First-principles data

| Crystal | Space group | Case | Theory | Remark | Formation energy per atom [eV/atom] | expt. |
|---|---|---|---|---|---|---|
| NaKHI | P4mm | - | WC | - | -0.90 | - |
| RbI3 | I4/mmm | - | PBE | doubtful: it relaxed to a cell whose proportions differ from the given one's by over 8% | -0.80 | RbI3 (Pnma): formation enthalpy = -82.8 kcal/mol, or -0.898 eV/atom (298 K) |
| Mo3Eu2Si4 | P21/c | - | PBE+U | - | -0.34 | - |
| In3AlO6 | R-3 | R3 order with 12% unlike pairs | PBE | - | -1.86 | - |
| In6N3P2As | P3m1 | - | TPSS | doubtful: it includes the strain energy of another functional's geometry | 0.13 | - |
| rock-salt CdTe | Fm-3m | - | revPBE | - | -0.29 | CdTe (F-43m): formation enthalpy = -99.6 kJ/mol (298 K) |
| Ti3NbO8 | C222 | - | PBEsol | doubtful: it includes the strain energy of another functional's geometry | -3.09 | - |
| Au2Cs2Br5I | Fmm2 | - | PBE | - | -0.97 | - |
| Al6N5Sb | Cm | - | MACE-MPA-0 (machine-learned potential) | - | -1.03 | - |
| rutile TaO2 | - | - | r²SCAN | doubtful: it includes the strain energy of another functional's geometry | -2.83 | - |
| Al2La | Cmmm | - | PBEsol | - | -0.32 | Al2La (Fd-3m): formation enthalpy = -150.7 kJ/mol, or -0.5206 eV/atom |
| GaInSb2 | P3m1 | - | r²SCAN | doubtful: it includes the strain energy of another functional's geometry | -0.21 | - |
| Hf2LaNaO6 | Amm2 | - | MACE-MPA-0 (machine-learned potential) | - | -3.42 | - |
| CoPS3 | C2/m | - | MACE-MPA-0 (machine-learned potential) | doubtful: it includes the strain energy of another functional's geometry | -0.22 | - |
| MnFeAs | P4/nmm | - | PBE | - | -0.16 | - |
| GaRePt2 | Fm-3m | - | PBEsol | - | 0.19 | - |
| rhombohedral AlLaO3 | - | - | AM05 | - | -3.35 | formation enthalpy = -1801.6 kJ/mol (perovskite, 298 K) |
| Ni2Cu3 | P4/mmm | - | vdW-DF-cx | - | 0.04 | - |
| Al6S7 | P21/m | - | r²SCAN | doubtful: it includes the strain energy of another functional's geometry | -0.95 | - |
| CsCrF3 | C2/m | - | PBEsol | - | -2.40 | - |
| W2NbCN2 | Pm | - | r²SCAN | - | -0.50 | - |
| PtNi2Fe | Pmmm | - | PBEsol | - | -0.09 | - |
| Zn2Cd2MgO5 | R3m | - | PBE | - | -1.43 | - |
| SnAl2SrO6 | R32 | - | SevenNet-0 (machine-learned potential) | - | -2.46 | - |